Relaxed structures from a DFT study of SiH3Cl adsorbed on Si-terminated PtSi(011) (axes b < a < c) precovered with 6.3 Cl per nm²

They can include metastable forms and reference structures, such as a clean host or a free molecule. Learned potentials proposed many of the starting structures, and made any amorphous part.

A slab (Cl11H3Pt48Si49), relaxed in rev-vdW-DF2 with the first 48 atoms held:
111
Lattice="13.2958 0 0 -5.9615 11.8844 0 0 0 27.5" pbc="T T F"
Si 6.135 1.099 6
Si 12.101 1.52 6
Si 1.321 4.07 6
Si 7.286 4.491 6
Si -3.494 7.041 6
Si 2.472 7.462 6
Si 4.988 10.012 6
Si -2.342 10.433 6
Pt 3.877 0.831 6.859
Pt 8.06 2.352 6.859
Pt -0.938 3.802 6.859
Pt 3.245 5.323 6.859
Pt 7.544 6.773 6.859
Pt -1.569 8.294 6.859
Pt 2.729 9.744 6.859
Pt 6.912 11.265 6.859
Pt 10.164 0.376 7.21
Pt 1.167 1.826 7.21
Pt 5.35 3.347 7.21
Pt 9.648 4.797 7.21
Pt 0.535 6.318 7.21
Pt 4.834 7.768 7.21
Pt -4.279 9.289 7.21
Pt 0.019 10.739 7.21
Si 7.906 0.108 8.069
Si 10.422 2.658 8.069
Si 3.091 3.079 8.069
Si 5.607 5.629 8.069
Si -1.723 6.051 8.069
Si 0.793 8.601 8.069
Si 6.758 9.022 8.069
Si -4.021 11.572 8.069
Si 4.608 0.151 9.099
Si 7.124 2.701 9.099
Si -0.206 3.122 9.099
Si 2.31 5.672 9.099
Si 8.275 6.093 9.099
Si -2.505 8.643 9.099
Si 3.461 9.065 9.099
Si 5.977 11.615 9.099
Pt 0.567 0.984 9.958
Pt 4.866 2.433 9.958
Pt 9.049 3.955 9.958
Pt 0.051 5.405 9.958
Pt 4.234 6.926 9.958
Pt 8.533 8.376 9.958
Pt -0.58 9.897 9.958
Pt 3.719 11.347 9.958
Pt 6.944 0.467 10.296
Pt 11.182 1.955 10.269
Pt 2.123 3.44 10.276
Pt 6.371 4.947 10.284
Pt -2.672 6.411 10.277
Pt 1.539 7.913 10.264
Pt 5.802 9.385 10.263
Pt -3.282 10.868 10.294
Si 2.849 1.301 11.079
Si 8.938 1.654 11.085
Si -1.949 4.261 11.092
Si 4.123 4.62 11.08
Si 6.552 7.246 11.133
Si -0.707 7.615 11.118
Si 1.701 10.205 11.104
Si 7.774 10.554 11.105
Si 3.168 7.12 12.236
Si 9.22 7.554 12.23
Si -1.605 10.132 12.224
Si -0.462 1.224 12.306
Si 5.538 1.645 12.277
Si 8.032 4.217 12.289
Si 0.714 4.528 12.285
Si 4.387 10.551 12.264
Pt 0.835 6.815 12.89
Pt 5.13 8.265 12.896
Pt 10.486 0.98 13.051
Pt 1.552 2.361 13.077
Pt 5.71 3.959 13.072
Pt 10.035 5.386 13.055
Pt -3.939 9.82 13.101
Pt 0.361 11.3 13.117
Pt 3.598 0.425 13.152
Pt 7.82 1.918 13.164
Pt -1.256 3.396 13.2
Pt 3.024 4.841 13.167
Pt 2.449 9.383 13.165
Pt 6.709 10.853 13.172
Pt 7.284 6.421 13.276
Pt -1.756 7.912 13.267
Si 1.35 0.116 14.114
Si 3.822 2.718 14.113
Si 9.758 3.156 14.108
Si -1.009 5.729 14.107
Si 4.99 6.122 14.097
Si 2.63 11.655 14.108
Si 7.977 8.406 14.508
Si -0.268 9.418 14.495
Cl 1.406 8.498 15.534
Cl 6.393 9.504 15.521
Cl 4.216 2.443 16.118
Cl 9.21 3.427 16.082
Cl -0.607 5.515 16.131
Cl 4.491 6.365 16.092
Cl -1.326 10.117 16.144
Cl 3.052 11.504 16.123
Cl 1.203 0.244 16.165
Cl 9.017 7.728 16.175
H -1.154 2.337 16.316
Si -0.985 2.42 17.792
H 0.435 2.694 18.14
H 11.419 3.452 18.379
Cl 11.774 0.588 18.602

A slab (Cl11H3Pt48Si49), relaxed in rev-vdW-DF2 with the first 48 atoms held:
111
Lattice="13.2958 0 0 -5.9615 11.8844 0 0 0 27.5" pbc="T T F"
Si 6.135 1.099 6
Si 12.101 1.52 6
Si 1.321 4.07 6
Si 7.286 4.491 6
Si -3.494 7.041 6
Si 2.472 7.462 6
Si 4.988 10.012 6
Si -2.342 10.433 6
Pt 3.877 0.831 6.859
Pt 8.06 2.352 6.859
Pt -0.938 3.802 6.859
Pt 3.245 5.323 6.859
Pt 7.544 6.773 6.859
Pt -1.569 8.294 6.859
Pt 2.729 9.744 6.859
Pt 6.912 11.265 6.859
Pt 10.164 0.376 7.21
Pt 1.167 1.826 7.21
Pt 5.35 3.347 7.21
Pt 9.648 4.797 7.21
Pt 0.535 6.318 7.21
Pt 4.834 7.768 7.21
Pt -4.279 9.289 7.21
Pt 0.019 10.739 7.21
Si 7.906 0.108 8.069
Si 10.422 2.658 8.069
Si 3.091 3.079 8.069
Si 5.607 5.629 8.069
Si -1.723 6.051 8.069
Si 0.793 8.601 8.069
Si 6.758 9.022 8.069
Si -4.021 11.572 8.069
Si 4.608 0.151 9.099
Si 7.124 2.701 9.099
Si -0.206 3.122 9.099
Si 2.31 5.672 9.099
Si 8.275 6.093 9.099
Si -2.505 8.643 9.099
Si 3.461 9.065 9.099
Si 5.977 11.615 9.099
Pt 0.567 0.984 9.958
Pt 4.866 2.433 9.958
Pt 9.049 3.955 9.958
Pt 0.051 5.405 9.958
Pt 4.234 6.926 9.958
Pt 8.533 8.376 9.958
Pt -0.58 9.897 9.958
Pt 3.719 11.347 9.958
Pt 6.951 0.469 10.262
Pt 11.164 1.955 10.302
Pt 2.129 3.442 10.305
Pt 6.362 4.924 10.26
Pt -2.689 6.41 10.263
Pt 1.56 7.914 10.291
Pt 5.807 9.387 10.279
Pt -3.278 10.885 10.262
Si 2.844 1.294 11.1
Si 8.926 1.636 11.1
Si -1.958 4.27 11.081
Si 4.117 4.63 11.098
Si 6.527 7.234 11.078
Si -0.688 7.59 11.073
Si 1.74 10.214 11.136
Si 7.773 10.589 11.122
Si -0.458 1.224 12.232
Si -1.643 10.095 12.233
Si 4.408 10.532 12.237
Si 5.532 1.63 12.259
Si 8.018 4.181 12.293
Si 0.727 4.609 12.291
Si 3.217 7.182 12.303
Si 9.195 7.512 12.272
Pt -3.98 9.793 12.89
Pt 0.323 11.233 12.896
Pt 5.674 3.949 13.031
Pt 10.028 5.339 13.037
Pt 10.504 0.909 13.129
Pt 1.509 2.389 13.136
Pt 0.892 6.917 13.094
Pt 5.223 8.353 13.054
Pt 3.589 0.461 13.154
Pt 7.853 1.926 13.157
Pt -1.226 3.401 13.168
Pt 3.016 4.894 13.201
Pt 7.233 6.359 13.165
Pt -1.793 7.817 13.15
Pt 2.475 9.386 13.28
Pt 6.726 10.887 13.276
Si 3.795 2.728 14.101
Si 9.805 3.105 14.113
Si -1.024 5.696 14.107
Si 4.977 6.119 14.114
Si 7.475 8.694 14.1
Si 0.176 9.09 14.098
Si 0.873 0.507 14.51
Si 3.172 11.365 14.52
Cl 7.542 0.571 15.524
Cl -3.423 11.459 15.545
Cl 4.325 2.488 16.091
Cl 9.477 3.376 16.132
Cl -0.837 5.503 16.147
Cl 4.676 6.372 16.137
Cl 7.901 8.384 16.097
Cl -0.337 9.338 16.085
Cl -0.172 1.23 16.163
Cl 4.205 10.677 16.186
H 2.058 4.561 16.538
Si 2.036 4.743 18.012
Cl 1.764 6.757 18.421
H 0.904 3.988 18.614
H 3.327 4.325 18.618

A slab (Cl11H3Pt48Si49), relaxed in rev-vdW-DF2 with the first 48 atoms held:
111
Lattice="13.2958 0 0 -5.9615 11.8844 0 0 0 27.5" pbc="T T F"
Si 6.135 1.099 6
Si 12.101 1.52 6
Si 1.321 4.07 6
Si 7.286 4.491 6
Si -3.494 7.041 6
Si 2.472 7.462 6
Si 4.988 10.012 6
Si -2.342 10.433 6
Pt 3.877 0.831 6.859
Pt 8.06 2.352 6.859
Pt -0.938 3.802 6.859
Pt 3.245 5.323 6.859
Pt 7.544 6.773 6.859
Pt -1.569 8.294 6.859
Pt 2.729 9.744 6.859
Pt 6.912 11.265 6.859
Pt 10.164 0.376 7.21
Pt 1.167 1.826 7.21
Pt 5.35 3.347 7.21
Pt 9.648 4.797 7.21
Pt 0.535 6.318 7.21
Pt 4.834 7.768 7.21
Pt -4.279 9.289 7.21
Pt 0.019 10.739 7.21
Si 7.906 0.108 8.069
Si 10.422 2.658 8.069
Si 3.091 3.079 8.069
Si 5.607 5.629 8.069
Si -1.723 6.051 8.069
Si 0.793 8.601 8.069
Si 6.758 9.022 8.069
Si -4.021 11.572 8.069
Si 4.608 0.151 9.099
Si 7.124 2.701 9.099
Si -0.206 3.122 9.099
Si 2.31 5.672 9.099
Si 8.275 6.093 9.099
Si -2.505 8.643 9.099
Si 3.461 9.065 9.099
Si 5.977 11.615 9.099
Pt 0.567 0.984 9.958
Pt 4.866 2.433 9.958
Pt 9.049 3.955 9.958
Pt 0.051 5.405 9.958
Pt 4.234 6.926 9.958
Pt 8.533 8.376 9.958
Pt -0.58 9.897 9.958
Pt 3.719 11.347 9.958
Pt 6.953 0.473 10.282
Pt 11.166 1.972 10.263
Pt 2.137 3.441 10.258
Pt 6.348 4.925 10.301
Pt -2.684 6.413 10.302
Pt 1.549 7.894 10.258
Pt 5.793 9.382 10.267
Pt -3.256 10.886 10.29
Si 2.89 1.3 11.135
Si 8.921 1.675 11.122
Si -1.969 4.265 11.104
Si 4.11 4.606 11.101
Si 6.521 7.242 11.079
Si -0.696 7.601 11.093
Si 1.713 10.206 11.076
Si 7.793 10.561 11.077
Si -0.5 1.181 12.233
Si 5.553 1.614 12.24
Si 8.019 4.191 12.229
Si 0.713 4.601 12.261
Si 3.209 7.152 12.294
Si 9.206 7.585 12.287
Si -1.596 10.158 12.303
Si 4.389 10.482 12.272
Pt 10.464 0.879 12.892
Pt 1.468 2.326 12.883
Pt 0.859 6.916 13.026
Pt 5.687 3.878 13.129
Pt 9.985 5.362 13.125
Pt 5.22 8.309 13.051
Pt -3.92 9.893 13.094
Pt 0.409 11.321 13.063
Pt -1.225 3.441 13.165
Pt 3.037 4.897 13.159
Pt 7.254 6.368 13.159
Pt -1.8 7.87 13.192
Pt 2.426 9.328 13.158
Pt 6.694 10.783 13.16
Pt 3.617 0.475 13.286
Pt 7.872 1.971 13.275
Si 1.313 0.19 14.087
Si -1.036 5.713 14.111
Si 4.991 6.074 14.114
Si 7.473 8.658 14.112
Si 0.172 9.08 14.107
Si 2.663 11.664 14.101
Si 4.309 2.456 14.522
Si 9.349 3.484 14.505
Cl 11.021 2.553 15.534
Cl 2.725 3.551 15.533
Cl 0.738 0.494 16.059
Cl -0.604 5.538 16.122
Cl 4.678 6.345 16.135
Cl 7.796 8.353 16.125
Cl -0.044 9.242 16.148
Cl 3.092 11.356 16.098
Cl 5.338 1.76 16.192
Cl 8.298 4.187 16.156
H -2.944 10.278 16.539
Si -2.923 10.145 18.018
Cl -2.644 8.146 18.494
H -4.218 10.576 18.608
H -1.796 10.925 18.596

A slab (Cl11H3Pt48Si49), relaxed in rev-vdW-DF2 with the first 48 atoms held:
111
Lattice="13.2958 0 0 -5.9615 11.8844 0 0 0 27.5" pbc="T T F"
Si 6.135 1.099 6
Si 12.101 1.52 6
Si 1.321 4.07 6
Si 7.286 4.491 6
Si -3.494 7.041 6
Si 2.472 7.462 6
Si 4.988 10.012 6
Si -2.342 10.433 6
Pt 3.877 0.831 6.859
Pt 8.06 2.352 6.859
Pt -0.938 3.802 6.859
Pt 3.245 5.323 6.859
Pt 7.544 6.773 6.859
Pt -1.569 8.294 6.859
Pt 2.729 9.744 6.859
Pt 6.912 11.265 6.859
Pt 10.164 0.376 7.21
Pt 1.167 1.826 7.21
Pt 5.35 3.347 7.21
Pt 9.648 4.797 7.21
Pt 0.535 6.318 7.21
Pt 4.834 7.768 7.21
Pt -4.279 9.289 7.21
Pt 0.019 10.739 7.21
Si 7.906 0.108 8.069
Si 10.422 2.658 8.069
Si 3.091 3.079 8.069
Si 5.607 5.629 8.069
Si -1.723 6.051 8.069
Si 0.793 8.601 8.069
Si 6.758 9.022 8.069
Si -4.021 11.572 8.069
Si 4.608 0.151 9.099
Si 7.124 2.701 9.099
Si -0.206 3.122 9.099
Si 2.31 5.672 9.099
Si 8.275 6.093 9.099
Si -2.505 8.643 9.099
Si 3.461 9.065 9.099
Si 5.977 11.615 9.099
Pt 0.567 0.984 9.958
Pt 4.866 2.433 9.958
Pt 9.049 3.955 9.958
Pt 0.051 5.405 9.958
Pt 4.234 6.926 9.958
Pt 8.533 8.376 9.958
Pt -0.58 9.897 9.958
Pt 3.719 11.347 9.958
Pt 6.94 0.467 10.263
Pt 11.188 1.972 10.29
Pt 2.14 3.444 10.28
Pt 6.351 4.942 10.262
Pt -2.678 6.412 10.262
Pt 1.536 7.898 10.302
Pt 5.797 9.385 10.306
Pt -3.266 10.867 10.26
Si 2.86 1.292 11.079
Si 8.94 1.648 11.073
Si -1.927 4.272 11.135
Si 4.106 4.647 11.123
Si 6.511 7.236 11.1
Si -0.703 7.578 11.1
Si 1.709 10.213 11.081
Si 7.785 10.572 11.097
Si 7.985 4.153 12.232
Si 0.741 4.59 12.236
Si 3.21 7.167 12.233
Si -0.451 1.239 12.301
Si 5.526 1.569 12.273
Si 9.2 7.573 12.258
Si -1.611 10.125 12.294
Si 4.394 10.552 12.291
Pt 5.648 3.85 12.892
Pt 9.952 5.29 12.895
Pt -3.954 9.892 13.032
Pt 0.4 11.281 13.038
Pt 10.521 0.976 13.091
Pt 7.835 1.876 13.149
Pt 1.554 2.411 13.056
Pt 0.875 6.853 13.127
Pt 5.177 8.33 13.136
Pt 3.563 0.418 13.169
Pt 7.257 6.403 13.152
Pt -1.776 7.869 13.158
Pt 2.442 9.344 13.168
Pt 6.682 10.834 13.2
Pt -1.192 3.444 13.28
Pt 3.059 4.945 13.275
Si 1.304 0.177 14.113
Si 3.806 2.753 14.102
Si 9.804 3.148 14.095
Si 7.464 8.668 14.102
Si 0.177 9.047 14.115
Si 2.644 11.64 14.107
Si -0.496 5.425 14.518
Si 4.536 6.452 14.513
Cl 6.204 5.517 15.541
Cl -2.086 6.514 15.523
Cl 0.986 0.429 16.142
Cl 4.228 2.444 16.1
Cl 9.298 3.392 16.087
Cl 8.013 8.417 16.084
Cl -0.145 9.315 16.134
Cl 2.836 11.443 16.146
Cl 0.542 4.741 16.184
Cl 3.494 7.174 16.16
H 5.692 10.368 16.515
Si 5.765 10.785 17.939
H 11.458 0.358 18.071
H 7.08 10.432 18.534
Cl 4.303 9.755 18.989

A slab (Cl11H3Pt48Si49), relaxed in rev-vdW-DF2 with the first 48 atoms held:
111
Lattice="13.2958 0 0 -5.9615 11.8844 0 0 0 27.5" pbc="T T F"
Si 6.135 1.099 6
Si 12.101 1.52 6
Si 1.321 4.07 6
Si 7.286 4.491 6
Si -3.494 7.041 6
Si 2.472 7.462 6
Si 4.988 10.012 6
Si -2.342 10.433 6
Pt 3.877 0.831 6.859
Pt 8.06 2.352 6.859
Pt -0.938 3.802 6.859
Pt 3.245 5.323 6.859
Pt 7.544 6.773 6.859
Pt -1.569 8.294 6.859
Pt 2.729 9.744 6.859
Pt 6.912 11.265 6.859
Pt 10.164 0.376 7.21
Pt 1.167 1.826 7.21
Pt 5.35 3.347 7.21
Pt 9.648 4.797 7.21
Pt 0.535 6.318 7.21
Pt 4.834 7.768 7.21
Pt -4.279 9.289 7.21
Pt 0.019 10.739 7.21
Si 7.906 0.108 8.069
Si 10.422 2.658 8.069
Si 3.091 3.079 8.069
Si 5.607 5.629 8.069
Si -1.723 6.051 8.069
Si 0.793 8.601 8.069
Si 6.758 9.022 8.069
Si -4.021 11.572 8.069
Si 4.608 0.151 9.099
Si 7.124 2.701 9.099
Si -0.206 3.122 9.099
Si 2.31 5.672 9.099
Si 8.275 6.093 9.099
Si -2.505 8.643 9.099
Si 3.461 9.065 9.099
Si 5.977 11.615 9.099
Pt 0.567 0.984 9.958
Pt 4.866 2.433 9.958
Pt 9.049 3.955 9.958
Pt 0.051 5.405 9.958
Pt 4.234 6.926 9.958
Pt 8.533 8.376 9.958
Pt -0.58 9.897 9.958
Pt 3.719 11.347 9.958
Pt 6.95 0.47 10.263
Pt 11.162 1.955 10.301
Pt 2.129 3.44 10.299
Pt 6.366 4.924 10.264
Pt -2.69 6.41 10.27
Pt 1.557 7.916 10.284
Pt 5.808 9.385 10.28
Pt -3.277 10.884 10.265
Si 2.847 1.292 11.104
Si 8.924 1.637 11.103
Si -1.963 4.271 11.083
Si 4.122 4.627 11.089
Si 6.529 7.234 11.083
Si -0.69 7.591 11.076
Si 1.739 10.215 11.133
Si 7.775 10.587 11.122
Si -0.464 1.221 12.227
Si -1.646 10.09 12.234
Si 4.408 10.532 12.236
Si 5.532 1.633 12.262
Si 8.021 4.19 12.3
Si 0.722 4.61 12.281
Si 3.222 7.186 12.295
Si 9.198 7.505 12.277
Pt -3.979 9.786 12.893
Pt 0.319 11.232 12.895
Pt 5.672 3.948 13.041
Pt 10.499 0.911 13.126
Pt 1.505 2.387 13.12
Pt 10.035 5.338 13.06
Pt 0.898 6.923 13.073
Pt 5.222 8.354 13.06
Pt 3.596 0.469 13.164
Pt 7.851 1.932 13.161
Pt -1.226 3.398 13.164
Pt 3.01 4.893 13.177
Pt 7.23 6.362 13.176
Pt -1.787 7.811 13.163
Pt 2.474 9.389 13.277
Pt 6.725 10.883 13.272
Si 3.777 2.741 14.107
Si 9.808 3.104 14.118
Si -0.995 5.689 14.114
Si 4.964 6.118 14.113
Si 7.473 8.695 14.107
Si 0.178 9.088 14.09
Si 0.867 0.512 14.502
Si 3.16 11.372 14.517
Cl 7.534 0.576 15.532
Cl -3.414 11.454 15.52
Cl 4.186 2.576 16.124
Cl 9.507 3.369 16.143
Cl -0.609 5.413 16.12
Cl 4.562 6.343 16.124
Cl 7.888 8.398 16.11
Cl -0.319 9.319 16.089
Cl -0.177 1.205 16.158
Cl 4.2 10.689 16.183
H 4.994 0.072 18.088
H -2.587 10.172 18.482
Si -2.014 11.439 19.01
Cl 2.433 0.957 19.133
H -1.454 11.231 20.371

A slab (Cl10Pt48Si48), relaxed in rev-vdW-DF2 with the first 48 atoms held:
106
Lattice="13.2958 0 0 -5.9615 11.8844 0 0 0 27.5" pbc="T T F"
Si 6.135 1.099 6
Si 12.101 1.52 6
Si 1.321 4.07 6
Si 7.286 4.491 6
Si -3.494 7.041 6
Si 2.472 7.462 6
Si 4.988 10.012 6
Si -2.342 10.433 6
Pt 3.877 0.831 6.859
Pt 8.06 2.352 6.859
Pt -0.938 3.802 6.859
Pt 3.245 5.323 6.859
Pt 7.544 6.773 6.859
Pt -1.569 8.294 6.859
Pt 2.729 9.744 6.859
Pt 6.912 11.265 6.859
Pt 10.164 0.376 7.21
Pt 1.167 1.826 7.21
Pt 5.35 3.347 7.21
Pt 9.648 4.797 7.21
Pt 0.535 6.318 7.21
Pt 4.834 7.768 7.21
Pt -4.279 9.289 7.21
Pt 0.019 10.739 7.21
Si 7.906 0.108 8.069
Si 10.422 2.658 8.069
Si 3.091 3.079 8.069
Si 5.607 5.629 8.069
Si -1.723 6.051 8.069
Si 0.793 8.601 8.069
Si 6.758 9.022 8.069
Si -4.021 11.572 8.069
Si 4.608 0.151 9.099
Si 7.124 2.701 9.099
Si -0.206 3.122 9.099
Si 2.31 5.672 9.099
Si 8.275 6.093 9.099
Si -2.505 8.643 9.099
Si 3.461 9.065 9.099
Si 5.977 11.615 9.099
Pt 0.567 0.984 9.958
Pt 4.866 2.433 9.958
Pt 9.049 3.955 9.958
Pt 0.051 5.405 9.958
Pt 4.234 6.926 9.958
Pt 8.533 8.376 9.958
Pt -0.58 9.897 9.958
Pt 3.719 11.347 9.958
Pt 6.944 0.469 10.299
Pt 11.18 1.953 10.264
Pt 2.125 3.439 10.27
Pt 6.372 4.945 10.285
Pt -2.674 6.414 10.279
Pt 1.538 7.913 10.264
Pt 5.803 9.384 10.262
Pt -3.281 10.869 10.301
Si 2.852 1.3 11.083
Si 8.936 1.656 11.089
Si -1.953 4.263 11.082
Si 4.125 4.62 11.077
Si 6.553 7.244 11.133
Si -0.707 7.616 11.121
Si 1.699 10.206 11.104
Si 7.777 10.55 11.103
Si 3.168 7.12 12.236
Si 9.222 7.561 12.236
Si -1.61 10.135 12.228
Si -0.46 1.218 12.298
Si 5.538 1.64 12.282
Si 8.036 4.215 12.295
Si 0.717 4.535 12.278
Si 4.384 10.546 12.262
Pt 0.835 6.817 12.893
Pt 5.132 8.263 12.894
Pt 10.486 0.977 13.041
Pt 1.554 2.367 13.058
Pt 5.712 3.954 13.075
Pt 10.036 5.384 13.059
Pt -3.942 9.826 13.125
Pt 0.36 11.302 13.12
Pt 3.59 0.427 13.165
Pt 7.825 1.923 13.178
Pt -1.252 3.39 13.174
Pt 3.027 4.841 13.164
Pt 2.446 9.381 13.165
Pt 6.705 10.848 13.162
Pt 7.288 6.418 13.278
Pt -1.756 7.913 13.271
Si 1.328 0.134 14.118
Si 3.819 2.719 14.113
Si 9.779 3.148 14.113
Si -1.008 5.722 14.104
Si 4.992 6.12 14.095
Si 2.632 11.654 14.106
Si 7.98 8.399 14.516
Si -0.269 9.418 14.498
Cl 1.401 8.489 15.535
Cl 6.391 9.492 15.525
Cl 1.023 0.403 16.142
Cl 4.201 2.445 16.121
Cl 9.377 3.374 16.124
Cl -0.596 5.42 16.106
Cl 4.492 6.362 16.09
Cl -1.323 10.121 16.149
Cl 3.052 11.484 16.123
Cl 9.017 7.719 16.184
